Calculations on neutral Se<sub>i</sub> in triclinic SnK<sub>2</sub>Se<sub>3</sub> in P-1 (36-atom cell, from the pure elements) with r²SCAN+rVV10 (remark: doubtful: it includes the strain energy of another functional's geometry) yield a formation energy of 0.50 eV.
Calculations on rhombohedral GaInPdBa in R3m with rMGGAC yield a density of states within about 0.2 eV of the Fermi level of 0.727 states/eV per atom and a mean Fermi velocity of 4.452 10⁵ m/s.
Calculations on As<sub>S</sub> (next to 2 Mo and 1 W) in a sheet of MoWS<sub>2</sub>Se<sub>2</sub> (1 in 12) with HSE06 (remark: doubtful) yield a work function of 5.34 eV.
Calculations on hexagonal IrLu<sub>6</sub>Te<sub>2</sub> in P-62m with HSE06 yield a formation energy of -0.91 eV/atom.
With PET-MAD-S 1.6 (machine-learned potential), we obtain for monoclinic Al<sub>2</sub>NbTa<sub>3</sub>Mo<sub>2</sub>C<sub>6</sub> in Pm a volume of 11.5 Å³/atom.
Calculations on the (110) surface of orthorhombic Ni<sub>2</sub>CoB in Cmcm (12.9 Å film) with r²SCAN yield a net magnetic moment of 0.49 μB/atom.
With MACE-MPA-0 (machine-learned potential), we obtain for orthorhombic Ag<sub>3</sub>Pt<sub>2</sub>Sc<sub>2</sub>Hf in Amm2 a transverse speed of sound in a polycrystal of 1.845 km/s and an elastic Debye temperature of 228.9 K.
With MS-PBEl, we obtain for the (0001) surface of hcp elemental barium (10.7 Å film) a surface energy of 0.29 J/m2.
Calculations on Hf4ZrRh in P4/mmm with rMS-RPBEl (remark: doubtful: it includes the strain energy of another functional's geometry) yield a formation energy of -0.30 eV/atom.
With WC, we obtain for the (11-20) surface of trigonal GeSi<sub>5</sub>C<sub>2</sub> in P3m1 (6.7 Å film) an ionization energy of 4.53 eV.
Calculations on cubic Zn<sub>4</sub>Se<sub>5</sub>O<sub>3</sub> in P-43m with r²SCAN yield a density of states within about 0.4 eV of the Fermi level of 0.951 states/eV per atom.
Calculations on Y substituting for Ca in CaCo4P2 in P42/mnm (1 in 4) with r²SCAN+SOC yield a density of states within about 0.4 eV of the Fermi level of 0.868 states/eV per atom.
With TM, we obtain for orthorhombic HfCu<sub>2</sub>BaSe<sub>4</sub> in I222 a theoretical band gap of 1.31 eV.
With SCAN0, we obtain for Mg4SeSTe2 in I-4, #82 a volume of 28.2 Å³/atom.
Calculations on trigonal TaHfSe<sub>3</sub>Te in P3m1 with rVV10 yield a density of states within about 0.4 eV of the Fermi level of 0.391 states/eV per atom.
With GGA-PBEsol, we obtain for N<sub>O</sub> (4-fold site) in cubic Co<sub>4</sub>B<sub>6</sub>O<sub>13</sub> in I-43m (1 in 26) (remark: not the ground state; doubtful: the moment doesn't fit the electron count, so bands are partly filled on this k-mesh) a net spin moment of the cell of 23.24 μB and a largest spin moment on one atom of 2.456 μB.